DFT results

Calculations on the scandium–fluorine complex (Sc$_{\mathrm{Ga}}$–F$_{\mathrm{i}}$) in wurtzite GaN (P6$_{3}$mc) (charge -1, atom: N with 3 Ga at 1.90 to 1.97 Å and 1 Sc at 2.11 Å, 2.1 Å from the defect) with PBEsol ΔSCF on r²SCAN geometries (remark: such values missed their lab check) yield a core-level N 1s binding-energy shift (relative to the perfect crystal) of -1.09 eV.
With DFT-HSE06, we obtain for interstitial oxygen near the interface between amorphous Al$_{2}$O$_{3}$ and bixbyite In$_{2}$O$_{3}$(001) (0.0 Å into the amorphous Al2O3 from interface 2, bonded to 2 Al + 1 O at charge +2, bonded to 4 In at charge -2) (remark: one site in one model; one charge is only metastable; the defect moves or rebonds away from this site; this method missed its lab check) a transition level above valence band of bixbyite In2O3 (0/-2) of 2.64 eV, a transition level below conduction band of bixbyite In2O3 (0/-2) of -0.04 eV, a transition level above valence band of amorphous Al2O3 (0/-2) of 2.18 eV and a transition level below conduction band of amorphous Al2O3 (0/-2) of 3.26 eV.
Calculations on isolated V atom on substrate-free 1H-MoSe$_{2}$ single layer with two side-by-side through-thickness Se divacancies with HSE06+rVV10 on r²SCAN+rVV10 geometries (remark: not checked against measurements; leaving the opening costs more) yield a barrier to pass through the sheet from where it lands of 0.60 eV and a barrier to pass through the sheet from its deepest site of 0.89 eV.
With DFT-r2SCAN, we obtain for a Ga atom (bonded to 4 O; 3.13 Å from the defect) at interstitial H (charge -1; as H on metal; nearest metals Zn at 1.7 Å, Zn at 1.7 Å, Zn at 2.6 Å, Ga at 2.7 Å and Zn at 2.7 Å) in a-GaZnO (Ga:Zn = 1:2) (remark: not checked against measurements; a learned potential made the glass; usually not the lowest form at this charge; without the cell's charged background, about 0.2 eV higher per unit of positive charge; with the core hole its sign may differ) an initial-state Ga 1s binding-energy shift (relative to its element's mean in the defect-free film) of 0.36 eV and an initial-state Ga 1s binding-energy shift (relative to the same atom without the defect) of -0.12 eV.